DFT results

Compound & Space group & Theory & Result & experiment \\
\hline
monoclinic Sm(IO3)3 & P21/c, no. 14 & r2SCAN shifted to the HSE06 gap & static refractive index n(0) 1.96; high-frequency dielectric constant ε∞ 3.83; refractive index at 589 nm 2.00; optical birefringence (λ → ∞) 0.095; birefringence Δn at 589 nm 0.104; reciprocal dispersive power 29 & - \\
tetragonal SrBi2Ta2O9 & - & r2SCAN shifted to the HSE06 gap & static refractive index n(0) 2.24; high-frequency dielectric constant ε∞ 5.02; refractive index at 589 nm 2.31; optical birefringence (λ → ∞) 0.048; birefringence Δn at 589 nm 0.053; reciprocal dispersive power 26 & SrBi2Ta2O9 (Cmc21): refractive index 2.25 (film, at 1064 nm), electronic permittivity 5.3 \\
Sr2ZnN2 & I4/mmm & r2SCAN shifted to the HSE06 gap & static refractive index n(0) 2.36; high-frequency dielectric constant ε∞ 5.59; refractive index at 589 nm 2.69; optical birefringence (λ → ∞) 0.540; birefringence Δn at 589 nm 0.972; direct absorption edge (α = 1 μm⁻¹) 2.24 eV & - \\
olivine-type NaEuGeO4 & - & r2SCAN shifted to the HSE06 gap & static refractive index n(0) 1.72; high-frequency dielectric constant ε∞ 2.97; refractive index at 589 nm 1.76; optical birefringence (λ → ∞) 0.045; birefringence Δn at 589 nm 0.053; reciprocal dispersive power 28 & - \\